Computed values

LAK on r2SCAN geometries gives a Ga atom (bonded to 4 O at 1.80 to 1.90 Å) in low-density a-InGaZnO4 model with ρ = 5.53 g·cm⁻³ (pristine structure from quench run 7) (remark: such values missed their lab check; a learned potential made the glass) a NQCC C_Q for Ga-71 of 33.7 MHz.